Simulation summary

hybrid DFT (HSE06) predicts that the W-Mo-Co-Ru compound W₂Mo₄CoRu₃ (space group Amm2) has a DOS within ~0.4 eV of EF of 0.430 states/eV per atom, a DOS spin polarization near EF of -30.18 % and a largest local spin magnetic moment μ_spin of 2.057 μB.

DFT (PBEsol) gives the cadmium gadolinium platinum germanide CdGdPtGe₂ (space group F222) a net spin moment of 1.39 Bohr magnetons per atom.

PBEsol+D3(BJ) predicts that the rubidium lithium calcium telluride RbLiCaTe₂ (space group I-4m2) (remark: doubtful: it includes the strain energy of another functional's geometry) has a formation energy per atom of -1.15 eV/atom.

Stillinger-Weber (force field) gives ordered Cd₀.₈₇₅Zn₀.₁₂₅Se (space group P3m1) a mean atomic volume of 27.0 Å^3/atom.

DFT (r2SCAN) gives the molybdenum zinc indium fluoride MoZnInF₆ (space group P312) a net spin moment of 0.33 Bohr magnetons per atom.

DFT (PBEsol) gives Zr₂Pr₂O₅S₂ (space group I4/mmm) a DOS within ~0.4 eV of EF of 1.032 states/eV per atom, a DOS spin polarization near EF of 99.85 % and a largest local spin magnetic moment μ_spin of 1.921 μB.

MACE-MPA-0 (machine-learned potential) predicts that ZnPdP (space group F-43m) (remark: without LO-TO splitting) has a highest-frequency Γ mode without LO–TO splitting of 201 cm^-1.

DFT (r2SCAN) gives the Ti-Au-Al compound TiAuAl (space group Immm) a DOS within ~0.2 eV of EF of 0.823 states/eV per atom, a Drude plasma energy ħω_p averaged over directions of 4.033 eV and a direction-averaged ρλ of 11.31 10⁻¹⁶ Ω m².

r²SCAN-L gives spinel V₂MgO₄ (space group Fd-3m) (biaxially strained by +3% in the (001) plane) (remark: not the ground state) a net spin moment of 0.57 Bohr magnetons per atom.

DFT (r2SCAN) predicts that ordered In₀.₁₂₅Ga₀.₃₇₅Al₀.₅N (space group P3m1) (remark: without LO-TO splitting) has a highest-frequency Γ mode without LO–TO splitting of 843 cm^-1.

DFT (LDA) gives the Mn-Pt compound MnPt₂ (space group Immm) (remark: not the ground state) a DOS within ~0.2 eV of EF of 1.238 states/eV per atom, an average Fermi velocity of 3.281 10⁵ m/s, a DOS spin polarization near EF of 45.15 % and a largest local spin magnetic moment μ_spin of 3.250 μB.

DFT (PBEsol) predicts that the Ba-Ir-Ni-Ag compound BaIrNiAg (space group R3m) (remark: without LO-TO splitting) has a highest-frequency Γ mode without LO–TO splitting of 214 cm^-1.

DFT (PBEsol) predicts that the Mn-Co-Al compound Mn₂CoAl (space group F-43m) (biaxially strained by -1.5% in the (110) plane) (remark: doubtful; without LO-TO splitting) has a highest-frequency Γ mode without LO–TO splitting of 404 cm^-1.

DFT (PBEsol) predicts that the calcium zinc silicide Ca₂Zn₃Si (space group R-3m) has a formation energy per atom of -0.31 eV/atom.

MACE-MPA-0 (machine-learned potential) gives Li4Sr3SnPbN6 (space group Cm) a mean atomic volume of 15.1 Å^3/atom.

vdW-DF-cx gives CrB-type NiB a DOS within ~0.2 eV of EF of 0.288 states/eV per atom and an average Fermi velocity of 4.679 10⁵ m/s.